First-principles data

Sc2TlC [P63/mmc]; r²SCAN; bulk modulus B 90 GPa
Sc3Ni7Si4 [C2/m]; r²SCAN; bulk modulus B 161 GPa
K2Sn2O3 [I213]; r2SCAN+rVV10; bulk modulus B 30 GPa
CeNi2GeN [Cmcm]; r²SCAN; bulk modulus B 168 GPa
CaSn3Te4 [R-3m]; r2SCAN+rVV10; bulk modulus B 45 GPa
Fe2Ge3O8 [C2/m]; r2SCAN+U; bulk modulus B 165 GPa
Na2CeMnO4 [I-4m2]; r2SCAN+U; bulk modulus B 96 GPa
Sc4GaS3 [I4/mmm]; r2SCAN+rVV10; bulk modulus B 97 GPa
MnNiP2 [Pmc21]; r²SCAN; bulk modulus B 92 GPa
Pb5Zr2Ti3O15 [Cm]; r²SCAN; bulk modulus B 94 GPa
ZrTa2C3 [P-3m1]; r²SCAN; bulk modulus B 302 GPa
half-Heusler CuCdSb; r²SCAN; bulk modulus B 78 GPa